Computed values

At the r²SCAN level, monoclinic Ag₃AsO₄ (C2/c, monoclinic) shows a gap slope with pressure of -22.6 meV/GPa, a calculated gap slope with log volume of 1.50 eV, a calculated least direct gap slope with log volume of -1.07 eV and a hydrostatic bulk modulus of 66.3 GPa.

According to r2SCAN+rVV10, MgZnSn2As4 (I-4) has an elastic constant (C11) of 83.4 GPa, an elastic constant (C12) of 47.0 GPa, an elastic constant (C13) of 47.1 GPa, an elastic constant (C33) of 86.5 GPa, an elastic constant (C44) of 39.3 GPa and an elastic constant (C66) of 38.7 GPa.

At the r2SCAN+U shifted to the HSE06 gap level, trigonal NiZrTeO₆ (P3̄1c, trigonal) shows a refractive index at long wavelengths of 2.01, an electronic permittivity of 4.05, a refractive index at 589 nm of 2.05, a birefringence at long wavelengths of 0.133, a birefringence at 589 nm of 0.140 and a Abbe number of 34.

According to HSE, K2RuF5 (C2/m) has a calculated band gap of 2.73 eV.

At the r²SCAN level, La2GaGe3 (Pmm2) shows a unscreened plasma energy of free electrons of 4.05 eV, a least unscreened plasma energy over polarisations of 3.35 eV, a lowest plasmon of 13.89 eV, a plasmonic quality −ε1/ε2 at 633 nm of 0.52, a sunlight absorbed by an opaque piece of 39 % and a daylight through a 10 nm film of 31 %.

At the r²SCAN level, La3Ir7Zn2 (R-3m) shows an absorption of a small sphere in water (400 to 700 nm) of 14 μm²/μm³ and an absorption of a small sphere in water (700 to 1350 nm) of 3.2 μm²/μm³.

According to r²SCAN, rhombohedral K₂ZrNb₆Cl₁₈ (R3̄, rhombohedral) has a field gradient Vzz (Nb) of -6.52 ×10²¹ V/m², a field gradient's asymmetry (Nb) of 0.40, a quadrupole coupling size (Nb) of 50.5 MHz and a highest NQR line (Nb) of 8.30 MHz.

According to r²SCAN, tetragonal PtCuAuIn (I4̄m2, tetragonal) has a mean interband ε2 from 800 to 2500 nm of 20.

According to r2SCAN+rVV10, monoclinic Rb₂ZnBiH (P2₁/m, monoclinic) has an electrons per atom (filled shells, Bi 6p) of 4.6, a band centre from the valence band top (filled shells, Bi 6p) of -0.91 eV, an electrons per atom (filled shells, H 1s) of 1.6 and a band centre from the valence band top (filled shells, H 1s) of -3.68 eV.

At the r2SCAN+rVV10 level, monoclinic K₂Hg₃Si₂S₈ (C2, monoclinic) shows a formation energy of -0.80 eV/atom.

According to r²SCAN, monoclinic Ca₂HfTaAs₄ (P2/m, monoclinic) has a calculated band gap of 0.00 eV.

At the r²SCAN level, orthorhombic HfMnAl (Imma, orthorhombic) (remark: metallic, and in good metals electrons carry most of the heat) shows a bulk over shear modulus of 1.24, a longitudinal sound speed of 5.10 km/s, a transverse sound speed of 3.18 km/s, a mean sound speed of 3.50 km/s, a Debye temperature of 408 K and a minimum lattice thermal conductivity of 0.98 W/(m K).

At the r²SCAN level, orthorhombic SrAlON (Pca2₁, orthorhombic) shows an energy above hull of 89 meV/atom, a cohesive energy of 5.47 eV/atom and a density of 4.22 g/cm³.

According to r²SCAN, RbTlNpF6 (P-31c) has an energy above hull of 60 meV/atom, a cohesive energy of 4.69 eV/atom, a density of 5.63 g/cm³ and a formation energy with spin-orbit coupling of -3.286 eV/atom.

At the r²SCAN level, Hf6FeSb2 (P-62m) shows a net magnetic moment of 0.00 μB/atom.

At the r²SCAN level, tetragonal RbKCaH₄ (I4mm, tetragonal) shows a hole mass (in the ab plane) of 3.2 m_e and a hole mass (along c) of 2.7 m_e.